Within r2SCAN, a Ga atom (bonded to 4 O; 3.87 Å from the defect) at an O vacancy holding two H (charge 0; as two H on metals; the missing O was bonded to 2 In and 2 Zn; nearest metals In at 1.9 Å, In at 2.2 Å, Zn at 2.3 Å, Zn at 2.3 Å and Ga at 3.4 Å) in amorphous InGaZnO4 of low density (5.24 g/cm³) (remark: not checked against measurements; a learned potential made the glass; with the core hole its sign may differ) is found to have an initial-state Ga 1s core-level shift (CLS) from the mean Ga binding energy in the defect-free film of 0.02 eV and an initial-state Ga 1s core-level binding energy shift relative to the same atom in the defect-free structure of -0.04 eV.